Simulation summary

Hg2CdTe3 (Cc); r²SCAN+rVV10; one-dimensional rms displacement of Hg atoms at 0 K: 0.050 angstrom; one-dimensional rms displacement of Cd atoms at 0 K: 0.050 angstrom; one-dimensional rms displacement of Te atoms at 0 K: 0.044 angstrom
ZrP2Se6 (R3); r²SCAN+rVV10; one-dimensional rms displacement of Zr atoms at 0 K: 0.041 angstrom; one-dimensional rms displacement of P atoms at 0 K: 0.047 angstrom; one-dimensional rms displacement of Se atoms at 0 K: 0.048 angstrom
InSbS (Cm); r²SCAN+rVV10; one-dimensional rms displacement of In atoms at 0 K: 0.044 angstrom; one-dimensional rms displacement of Sb atoms at 0 K: 0.041 angstrom; one-dimensional rms displacement of S atoms at 0 K: 0.058 angstrom
Eu(CH3ON)2(HCO2)3 (C2); r²SCAN; one-dimensional rms displacement of N atoms at 0 K: 0.085 angstrom; one-dimensional rms displacement of H atoms at 0 K: 0.164 angstrom; one-dimensional rms displacement of Eu atoms at 0 K: 0.036 angstrom; one-dimensional rms displacement of C atoms at 0 K: 0.073 angstrom; one-dimensional rms displacement of O atoms at 0 K: 0.075 angstrom
CaGe2NbO7 (C2); r²SCAN; one-dimensional rms displacement of Ca atoms at 0 K: 0.054 angstrom; one-dimensional rms displacement of Ge atoms at 0 K: 0.036 angstrom; one-dimensional rms displacement of Nb atoms at 0 K: 0.033 angstrom; one-dimensional rms displacement of O atoms at 0 K: 0.060 angstrom
BaPdPtO6 (P312); r²SCAN; one-dimensional rms displacement of Ba atoms at 0 K: 0.040 angstrom; one-dimensional rms displacement of Pd atoms at 0 K: 0.032 angstrom; one-dimensional rms displacement of Pt atoms at 0 K: 0.029 angstrom; one-dimensional rms displacement of O atoms at 0 K: 0.058 angstrom
PbB5O7F3 (Cmc21); r²SCAN; one-dimensional rms displacement of Pb atoms at 0 K: 0.035 angstrom; one-dimensional rms displacement of B atoms at 0 K: 0.054 angstrom; one-dimensional rms displacement of O atoms at 0 K: 0.058 angstrom; one-dimensional rms displacement of F atoms at 0 K: 0.068 angstrom
Ga2AlAsTe3 (Cm); r²SCAN+rVV10; one-dimensional rms displacement of Ga atoms at 0 K: 0.045 angstrom; one-dimensional rms displacement of Al atoms at 0 K: 0.054 angstrom; one-dimensional rms displacement of As atoms at 0 K: 0.042 angstrom; one-dimensional rms displacement of Te atoms at 0 K: 0.041 angstrom
niobium oxytrifluoride (Cmcm); r²SCAN+rVV10; one-dimensional rms displacement of Nb atoms at 0 K: 0.034 angstrom; one-dimensional rms displacement of O atoms at 0 K: 0.061 angstrom; one-dimensional rms displacement of F atoms at 0 K: 0.068 angstrom
LaRhP (I41md); r²SCAN; one-dimensional rms displacement of La atoms at 0 K: 0.037 angstrom; one-dimensional rms displacement of Rh atoms at 0 K: 0.040 angstrom; one-dimensional rms displacement of P atoms at 0 K: 0.050 angstrom
Tl2HgGeTe4 (I-42m); r²SCAN+rVV10; one-dimensional rms displacement of Tl atoms at 0 K: 0.051 angstrom; one-dimensional rms displacement of Hg atoms at 0 K: 0.047 angstrom; one-dimensional rms displacement of Ge atoms at 0 K: 0.045 angstrom; one-dimensional rms displacement of Te atoms at 0 K: 0.044 angstrom
Zn3Al2Te6 (R3); r²SCAN+rVV10; one-dimensional rms displacement of Zn atoms at 0 K: 0.051 angstrom; one-dimensional rms displacement of Al atoms at 0 K: 0.055 angstrom; one-dimensional rms displacement of Te atoms at 0 K: 0.041 angstrom
ZnInAlTeSe3 (P1); r²SCAN+rVV10; one-dimensional rms displacement of Zn atoms at 0 K: 0.050 angstrom; one-dimensional rms displacement of In atoms at 0 K: 0.042 angstrom; one-dimensional rms displacement of Al atoms at 0 K: 0.053 angstrom; one-dimensional rms displacement of Te atoms at 0 K: 0.040 angstrom; one-dimensional rms displacement of Se atoms at 0 K: 0.045 angstrom
barium chlorate (Fdd2); r²SCAN; one-dimensional rms displacement of Ba atoms at 0 K: 0.041 angstrom; one-dimensional rms displacement of Cl atoms at 0 K: 0.055 angstrom; one-dimensional rms displacement of O atoms at 0 K: 0.080 angstrom
Al3AsTe3 (Cm); r²SCAN+rVV10; one-dimensional rms displacement of Al atoms at 0 K: 0.054 angstrom; one-dimensional rms displacement of As atoms at 0 K: 0.043 angstrom; one-dimensional rms displacement of Te atoms at 0 K: 0.041 angstrom
NaPb2AcSe4 (I4/mmm); r²SCAN+rVV10; one-dimensional rms displacement of Na atoms at 0 K: 0.076 angstrom; one-dimensional rms displacement of Pb atoms at 0 K: 0.040 angstrom; one-dimensional rms displacement of Ac atoms at 0 K: 0.034 angstrom; one-dimensional rms displacement of Se atoms at 0 K: 0.047 angstrom
HfVSi2O7 (C2); r²SCAN+U; one-dimensional rms displacement of Hf atoms at 0 K: 0.028 angstrom; one-dimensional rms displacement of V atoms at 0 K: 0.041 angstrom; one-dimensional rms displacement of Si atoms at 0 K: 0.039 angstrom; one-dimensional rms displacement of O atoms at 0 K: 0.056 angstrom
Ba2OS (Pmn21); r²SCAN+rVV10; one-dimensional rms displacement of Ba atoms at 0 K: 0.040 angstrom; one-dimensional rms displacement of O atoms at 0 K: 0.072 angstrom; one-dimensional rms displacement of S atoms at 0 K: 0.056 angstrom
CuMnGaSe3 (Cm); r²SCAN; one-dimensional rms displacement of Cu atoms at 0 K: 0.055 angstrom; one-dimensional rms displacement of Mn atoms at 0 K: 0.052 angstrom; one-dimensional rms displacement of Ga atoms at 0 K: 0.045 angstrom; one-dimensional rms displacement of Se atoms at 0 K: 0.044 angstrom
MgCdS2 (Cm); r²SCAN; one-dimensional rms displacement of Mg atoms at 0 K: 0.060 angstrom; one-dimensional rms displacement of Cd atoms at 0 K: 0.046 angstrom; one-dimensional rms displacement of S atoms at 0 K: 0.054 angstrom
Mn4P6ON12 (I-43m); r²SCAN; one-dimensional rms displacement of Mn atoms at 0 K: 0.044 angstrom; one-dimensional rms displacement of P atoms at 0 K: 0.037 angstrom; one-dimensional rms displacement of O atoms at 0 K: 0.056 angstrom; one-dimensional rms displacement of N atoms at 0 K: 0.051 angstrom
HgCdS2 (P3m1); r²SCAN+rVV10; one-dimensional rms displacement of Hg atoms at 0 K: 0.049 angstrom; one-dimensional rms displacement of Cd atoms at 0 K: 0.048 angstrom; one-dimensional rms displacement of S atoms at 0 K: 0.054 angstrom
CuZn2MnS4 (I-42m); r²SCAN; one-dimensional rms displacement of Cu atoms at 0 K: 0.051 angstrom; one-dimensional rms displacement of Zn atoms at 0 K: 0.049 angstrom; one-dimensional rms displacement of Mn atoms at 0 K: 0.049 angstrom; one-dimensional rms displacement of S atoms at 0 K: 0.052 angstrom
BaSi7P10 (P1); r²SCAN; one-dimensional rms displacement of Ba atoms at 0 K: 0.045 angstrom; one-dimensional rms displacement of Si atoms at 0 K: 0.049 angstrom; one-dimensional rms displacement of P atoms at 0 K: 0.050 angstrom
NiCo2SiO4 (Cm); r²SCAN+U; one-dimensional rms displacement of Ni atoms at 0 K: 0.046 angstrom; one-dimensional rms displacement of Co atoms at 0 K: 0.045 angstrom; one-dimensional rms displacement of Si atoms at 0 K: 0.042 angstrom; one-dimensional rms displacement of O atoms at 0 K: 0.056 angstrom
MnP2S6 (C2); r²SCAN+rVV10; one-dimensional rms displacement of Mn atoms at 0 K: 0.043 angstrom; one-dimensional rms displacement of P atoms at 0 K: 0.047 angstrom; one-dimensional rms displacement of S atoms at 0 K: 0.055 angstrom
WOF3 (P212121); r²SCAN+U; one-dimensional rms displacement of W atoms at 0 K: 0.030 angstrom; one-dimensional rms displacement of O atoms at 0 K: 0.058 angstrom; one-dimensional rms displacement of F atoms at 0 K: 0.065 angstrom
Cu2CrTe4 (I-42m); r²SCAN+rVV10; one-dimensional rms displacement of Cu atoms at 0 K: 0.050 angstrom; one-dimensional rms displacement of Cr atoms at 0 K: 0.045 angstrom; one-dimensional rms displacement of Te atoms at 0 K: 0.045 angstrom
diindium tritelluride (Imm2); r²SCAN+rVV10; one-dimensional rms displacement of In atoms at 0 K: 0.045 angstrom; one-dimensional rms displacement of Te atoms at 0 K: 0.045 angstrom
Ba2FeInO5 (Cmc21); r²SCAN+U; one-dimensional rms displacement of Ba atoms at 0 K: 0.037 angstrom; one-dimensional rms displacement of Fe atoms at 0 K: 0.041 angstrom; one-dimensional rms displacement of In atoms at 0 K: 0.035 angstrom; one-dimensional rms displacement of O atoms at 0 K: 0.060 angstrom
Cr(SO4)F (C2/c); r²SCAN+U; one-dimensional rms displacement of Cr atoms at 0 K: 0.037 angstrom; one-dimensional rms displacement of S atoms at 0 K: 0.039 angstrom; one-dimensional rms displacement of O atoms at 0 K: 0.060 angstrom; one-dimensional rms displacement of F atoms at 0 K: 0.060 angstrom
Ag2HgSiSe2S2 (C2); r²SCAN; one-dimensional rms displacement of Ag atoms at 0 K: 0.061 angstrom; one-dimensional rms displacement of Hg atoms at 0 K: 0.049 angstrom; one-dimensional rms displacement of Si atoms at 0 K: 0.050 angstrom; one-dimensional rms displacement of Se atoms at 0 K: 0.048 angstrom; one-dimensional rms displacement of S atoms at 0 K: 0.055 angstrom